Simulation summary

r2SCAN meta-GGA run on chalcopyrite CuAlS2 (I-42d) finished: density = 3.50 g/cm³, energy above competing phases = -64 meV/atom, cohesive energy = 4.32 eV/atom [experiment: density 3.45 g/cm³]
r²SCANh run on strontium tantalum nitride Sr2TaN3 (C2/c), neutral Ta vacancy finished: change of the net moment by a vacancy = 1 μB
DFT (PBEsol) run on Gd-Ni-Bi compound GdNiBi (F-43m) finished: magnetic moment = 0.00 μB/atom
HSE06 hybrid DFT run on strontium metasilicate (P2_12_12_1) finished: theoretical least direct gap = 6.61 eV
HSE06 hybrid DFT run on lanthanum scandium telluride LaSc3Te6 (P2_1/m) finished: theoretical band gap = 0.53 eV
r²SCAN+rVV10 run on scandium(III) telluride (P-3m1) finished: density = 5.14 g/cm³, cohesive energy = 4.56 eV/atom [experiment: Sc2Te3 (hexagonal): density 5.29 g/cm³ (298 K); Sc2Te3 (phase not stated): cohesive energy 4.38 eV per atom (heats of formation)]
HSE06 hybrid DFT run on NiSn(BO3)2 (R-3) finished: theoretical least direct gap = 5.59 eV, density = 5.18 g/cm³, energy above competing phases = -21 meV/atom
r2SCAN meta-GGA run on B6O (R-3m) finished: shear modulus = 220 GPa, Young's modulus = 504 GPa [experiment: shear modulus 204 GPa (isotropic average), Young's modulus 470 GPa (ceramic, 298 K, with <1% boron, extrapolated to zero porosity)]
r2SCAN meta-GGA run on Sr-Au-Ga compound Sr2Au3Ga2 (Cmcm) finished: density = 9.23 g/cm³, energy above competing phases = 12 meV/atom, cohesive energy = 3.49 eV/atom, states at Fermi level = 0.37 per eV per atom
r²SCAN+rVV10 run on Hf-Ni-Ga compound Hf6NiGa2 (P-62m) finished: density = 12.34 g/cm³, energy above competing phases = -3 meV/atom, cohesive energy = 6.11 eV/atom, states at Fermi level = 0.87 per eV per atom
B3LYP run on Cu8Si3CS12 (P1) finished: volume = 19.5 Å³/atom
r2SCAN meta-GGA run on strontium copper germanide Sr3Cu4Ge4 (Immm), (013) slab finished: work function = 2.99 eV
r2SCAN meta-GGA run on molybdenum gallium germanide MoGaGe (P3_212), (11-21) slab finished: surface energy = 1.66 J/m2
HSE06 hybrid DFT run on Sr3CdGa8(SeO3)16 (P1) finished: formation energy = -1.31 eV/atom
r²SCANh run on Rb16Li7AuAl8H48 (C2/m) finished: volume = 14.7 Å³/atom
r2SCAN meta-GGA run on (11-23) Ag2ZrTeO6 surface (R-3) finished: surface energy = 1.07 J/m2
r2SCAN meta-GGA run on FeSi-type ruthenium monosilicide (P2_13) finished: mean surface energy of the equilibrium shape = 2.347 J/m², flatness of the equilibrium shape = 1, elongation of the equilibrium shape = 1, formation energy of a 5 nm particle = -0.419 eV per atom
the study of a defect in HSE06 (with r²SCAN+rVV10's lattice and size correction) run on cadmium beryllium selenide Cd3BeSe4 (P-43m), Li-on-Cd substitution finished: defect's donor level by HSE06, below the conduction-band bottom = 1.76 eV, defect's acceptor level by HSE06, above the valence-band top = 0.37 eV, defect's deepest level by HSE06, from the nearer band edge = 0.37 eV
r²SCAN+rVV10 run on gadolinium tungsten oxide Gd2W4O15 (P2_1/c), (011) slab (remark: about 1.2 eV more on a face of like energy) finished: semilocal electron affinity = 3.72 eV, semilocal ionisation energy = 8.12 eV
r2SCAN meta-GGA run on Y4PbS2 (Cmcm) finished: bulk modulus = 77 GPa
r²SCAN+rVV10 run on yttrium manganese silicide YMnSi (P4/nmm) finished: magnetic moment = 0.00 μB/atom
r2SCAN meta-GGA run on TiPt8 (I4/mmm) finished: elongation of the equilibrium shape = 1.11, flatness of the equilibrium shape = 1, share of the equilibrium shape on its main form of face = 51 %, mean surface energy of the equilibrium shape = 1.94 J/m², formation energy of a 5 nm particle = -0.253 eV per atom, sphericity of the equilibrium shape = 0.94
r²SCAN+rVV10 run on indium gallium arsenide InGa2As3 (Cc), (010) slab finished: semilocal electron affinity = 4.44 eV, semilocal ionisation energy = 5.08 eV
r2SCAN meta-GGA run on LuInO3 (Ibca) finished: density = 8.28 g/cm³, energy above competing phases = 29 meV/atom, cohesive energy = 5.88 eV/atom [experiment: LuInO3 (P63cm): density 8.3 g/cm³]
r²SCAN+rVV10 run on vanadium germanide V5Ge3 (I4/mcm) finished: shear modulus = 117 GPa, Young's modulus = 277 GPa
r²SCAN+rVV10 run on FeSn23Ge8Te32 (Cm) finished: bulk modulus = 37 GPa
r2SCAN meta-GGA run on strontium iridium silicide SrIr2Si2 (I4/mmm) finished: volume = 17.8 Å³/atom
r²SCAN+U run on (110) inverse spinel magnesium ferrite surface (P4_122) finished: ionization potential = 5.51 eV
r2SCAN meta-GGA run on CdInON (Pca2_1) finished: magnetic moment = 0.00 μB/atom
DFT (PBEsol) run on cesium aluminate (Fd-3m) finished: density = 4.77 g/cm³
r2SCAN meta-GGA run on gadolinium tantalum oxide GdTa3O9 (Pnma), neutral O vacancy, μ_O at the O-rich limit finished: formation energy = 5.41 eV
PET-MAD, on structures that it relaxed and DFT didn't run on palladium gallium phosphide Pd5GaP (P4/mmm), (112) slab (remark: on (112), next to Pd) finished: barrier to splitting gaseous CH4 by a learned potential, which relaxed the structures = 0.71 eV, barrier to splitting adsorbed CH4 by a learned potential, which relaxed the structures = 0.90 eV, transition-state energy for splitting CH4 by a learned potential, which relaxed the structures = 0.71 eV, energy of CH4's fragments side by side by a learned potential, which relaxed the structures = 0.34 eV